Simulation summary

1. Si(111) with one CH3 on each top-layer Si atom, one impact of a neutral 25 eV Ar atom, incidence angle 0° from the normal, closest approach of the incident line 1.03 Å to H 2.3 Å up and 1.30 Å to H 2.3 Å up from the top, substrate temperature 0 K, depths taken below the uppermost host atom, with negative values above it: r²SCAN molecular dynamics (remark: one trajectory, not a mean) depth of the projectile (at 1.2 fs) -5.07 Å, depth of the projectile (at 7.1 fs) -4.42 Å, depth of the projectile (at 13.1 fs) -3.77 Å, depth of the projectile (at 19.4 fs) -3.13 Å, depth of the projectile (at 26.2 fs) -2.50 Å, depth of the projectile (at 33.6 fs) -1.89 Å
2. α-quartz SiO2(0001) with 9.7 geminal silanols per nm², after adding 5.6 HCl per nm², one impact of a neutral 25 eV Ar atom, polar angle 0°, aim 0.1 Å from highest Si, trajectory clearing Cl at 0.6 Å above the top by 1.22 Å and Si at 1.1 Å below the top by 0.10 Å, T_slab = 0 K, depth origin at the host's highest atom, positive downward: r²SCAN molecular dynamics (remark: one trajectory, not a mean) depth of the projectile (at 35.9 fs) -0.89 Å, depth of the projectile (at 47.9 fs) -0.52 Å, depth of the projectile (at 94.4 fs) -0.68 Å, depth of the projectile (at 170.9 fs) -1.71 Å, depth of the projectile (at 212 fs) -2.12 Å, depth of the projectile (at 289.3 fs) -3.27 Å